Simulation summary

## AsCaP2 in C2/m
r²SCAN results
mean bond length at the As site for 2-fold coordination: 2.316 Å
mean bond length at the P site for 2-fold coordination: 2.265 Å

## ordered Na2AuSb0.5As0.5 in Amm2
PBE results
mean bond length at the As site for 2-fold coordination: 2.528 Å

## As2Be3La2P2 in Amm2
PBE results
mean bond length at the As site for 2-fold coordination: 2.204 Å